At the HSE level, the complex formed by Sr substituting for La and an Al monovacancy (Sr_La–V_Al) in rhombohedral perovskite AlLaO3 (remark: the host may rearrange around Sr_La–v_Al(0); a level of Sr_La–v_Al may be missing) shows a metastable transition level ε(0/-1) measured from the VBM of 1.50 eV and a metastable transition level ε(0/-1) measured down from the CBM of 3.96 eV.
At the r²SCAN level, the complex formed by Al substituting for Si and C substituting for O (Al_Si–C_O) in alpha-quartz O2Si shows a metastable transition level ε(+2/+1) measured from the VBM of 1.15 eV.
According to HSE, Ga on Zr's site next to Ga on Zr's site in monoclinic ZrO2 (P21/c) has a metastable transition level ε(0/-1) measured from the VBM of 2.12 eV, a metastable transition level ε(0/-1) measured down from the CBM of 3.16 eV, a metastable transition level ε(-1/-2) measured from the VBM of 1.08 eV and a metastable transition level ε(-1/-2) measured down from the CBM of 4.21 eV.
At the r²SCAN level, the complex formed by Zr substituting for Ga and an O monovacancy (Zr_Ga–V_O) in β-Ga2O3 (C2/m, no. 12) (remark: Zr_Ga–v_O(+2) is lower with its parts further apart) shows a metastable transition level ε(+2/+1) measured from the VBM of 0.97 eV.